Simulation summary

| Crystal | System | Method | Remark | Result |
|---|---|---|---|---|
| Ti(NMe2)4 adsorbed on bare NiAl(110) | 1.08 intact molecules per nm² | r²SCAN+rVV10 | - | shortest interfacial Ti-Ni bond, adsorbate Ti to substrate Ni 3.12 Å; shortest interfacial N-Al bond, adsorbate N to substrate Al 1.99 Å; largest Ti-N bond length change upon adsorption 0.295 Å; largest C-N bond length change upon adsorption 0.031 Å; largest C-H bond length change upon adsorption -0.012 Å |
| B2 ScAu | at the r2SCAN equilibrium geometry | LAK + Boltzmann transport with a constant relaxation time | the same calculation in r2SCAN missed its lab check on Hall coefficients for a constant mean free path; the lattice has imaginary phonons at 295 K in one or more functionals | ordinary RH (295 K, B → 0) 0.366 ×10⁻¹⁰ m³/C |
| Ga + Ag system (two neutral atoms in free space) | lowest-lying state found, central collision (b = 0), energy in the centre-of-mass frame | scalar-relativistic CCSD(T) | not checked against measurements | turning-point distance for a collision energy of 1 eV 1.865 Å; turning-point distance for a collision energy of 3 eV 1.763 Å; turning-point distance for a collision energy of 10 eV 1.577 Å; turning-point distance for a collision energy of 30 eV 1.360 Å; turning-point distance for a collision energy of 100 eV 1.107 Å; turning-point distance for a collision energy of 300 eV 0.866 Å |
| elemental silicon | defect pair of Ge at a substitutional site and a Si self-interstitial (Ge(Si)–Si(i)), charge -1, spin 1/2, about Cs symmetry, nucleus: Si with 4 Si at 2.35 to 2.36 Å, 4.33 Å from the atom with the most spin, mean of 2 alike | HSE06 hybrid DFT | probably depends on the cell's size; sensitive to the k-mesh; the isotropic part lacks core polarization | smallest-magnitude principal value of the ²⁹Si hyperfine tensor -86.5 MHz; ²⁹Si A-tensor principal component of second-largest magnitude -87.1 MHz; ²⁹Si A-tensor eigenvalue of greatest magnitude -92.7 MHz |